GGA-PBE predicts that a Cd dopant on a Fe site (Cd<sub>Fe</sub>) in monoclinic Fe1 K1 Se2 (No. 15) (1 out of 8) has a total spin magnetic moment of the cell of 4.014 μ_B and a highest spin magnetic moment among all atomic sites of 2.849 μ_B.
PW91 gives a Ge dopant on a Sb site (Ge<sub>Sb</sub>) (site 1 of 2) in a sheet of Bi2 S3 Sb2 Te3 (1 out of 4) (remark: doubtful: the moment doesn't fit the electron count, so bands are partly filled on this k-mesh) a total spin magnetic moment of the cell of 0.778 μ_B and a highest spin magnetic moment among all atomic sites of 0.163 μ_B.
r²SCAN gives a Se dopant on a Cl site (Se<sub>Cl</sub>) in tetragonal Ac2 Br1 Cl1 O2 (No. 99) (1 out of 4) a total spin magnetic moment of the cell of 1 μ_B and a highest spin magnetic moment among all atomic sites of 0.637 μ_B.
r²SCAN predicts that a neutral vacancy on the Nb sublattice (V<sub>Nb</sub>) in rhombohedral Li2 Nb1 O6 Ta1 (No. 146) (simulation box of 40 atoms) has a total spin magnetic moment of the cell of 5 μ_B and a highest spin magnetic moment among all atomic sites of 0.959 μ_B.
GGA-PBEsol predicts that a Mg dopant on an Al site (Mg<sub>Al</sub>) (site 1 of 3) in trigonal Al3 Ga2 In1 N6 (No. 156) (x_Mg = 11.1%) (remark: doubtful) has a total spin magnetic moment of the cell of 0.001 μ_B and a highest spin magnetic moment among all atomic sites of 0.000 μ_B.
r²SCAN predicts that a neutral Li interstitial defect (Li<sub>i</sub>) in rhombohedral ordered Sn<sub>0.2</sub>Si<sub>0.8</sub>C (No. 160) (simulation box of 30 atoms) (remark: doubtful: the moment doesn't fit the electron count, so bands are partly filled on this k-mesh) has a total spin magnetic moment of the cell of 0.599 μ_B and a highest spin magnetic moment among all atomic sites of 0.015 μ_B.
DFT-LDA predicts that a Sb dopant on a S site (Sb<sub>S</sub>) (3-fold site) in rhombohedral Bi2 S3 (No. 166) (x_Sb = 4.76%) (remark: doubtful) has a total spin magnetic moment of the cell of 0.304 μ_B and a highest spin magnetic moment among all atomic sites of 0.071 μ_B.
r²SCAN predicts that a Sb dopant on a vanadium site (Sb<sub>V</sub>) in rhombohedral B2 Mn1 O6 V1 (No. 148) (1 out of 4) has a total spin magnetic moment of the cell of 24 μ_B and a highest spin magnetic moment among all atomic sites of 4.180 μ_B.
GGA-PBE gives a neutral vacancy on the Hf sublattice (V<sub>Hf</sub>) in orthorhombic Hf1 O2 (No. 29) (simulation box of 24 atoms) (remark: doubtful: the moment doesn't fit the electron count, so bands are partly filled on this k-mesh) a total spin magnetic moment of the cell of 2.701 μ_B and a highest spin magnetic moment among all atomic sites of 0.495 μ_B.
rSCAN gives a neutral vacancy on the As sublattice (V<sub>As</sub>) (next to 1 Al and 3 Ga) in monoclinic Al1 As3 Ga2 (No. 8) (simulation box of 30 atoms) a total spin magnetic moment of the cell of 1 μ_B and a highest spin magnetic moment among all atomic sites of 0.162 μ_B.
GGA-PBEsol gives an Al dopant on a Sn site (Al<sub>Sn</sub>) (site 1 of 2) in rhombohedral Cd1 Mg1 O6 Sn2 (No. 146) (x_Al = 12.5%) a total spin magnetic moment of the cell of 0.999 μ_B and a highest spin magnetic moment among all atomic sites of 0.088 μ_B.
r²SCAN+D3(BJ) gives a neutral vacancy on the P sublattice (V<sub>P</sub>) (site 2 of 5) in monoclinic ordered Ga<sub>0.2</sub>Al<sub>0.8</sub>P (No. 8) (simulation box of 30 atoms) (remark: doubtful) a total spin magnetic moment of the cell of 1 μ_B.